HSE06 run on tetragonal AuBaSiZn2 [I4mm, no. 107] finished: density of states within about 0.2 eV of the Fermi level = 0.314 states/eV per atom